Computed values

Ga2Ge4Sr3 (C2/m) / r2SCAN / states at the Fermi level 0.072 per eV per atom
C6H6AgBF4N4 (Pc) / r2SCAN+rVV10 / shear modulus 6.3 GPa / Young's modulus 16.7 GPa / Poisson ratio 0.33 / density 2.38 g/cm³ / hydrostatic bulk modulus 15.0 GPa / universal anisotropy index 9.1